Simulation summary

rev-vdW-DF2 gives the surface reaction MoO2Cl2(ads) + Si(ads) → MoO2Cl(ads) + SiCl(ads) on Mo(321) (remark: this method puts whole depositions too far uphill) a reaction energy (each species adsorbed separately) of 0.73 eV. RPBE//rev-vdW-DF2 predicts that CH2CHCCH(a) → CHCHCCH(a) + H(a) on the Ru(10-11) facet (remark: not checked against measurements) has a reaction energy (each species adsorbed separately) of -0.36 eV.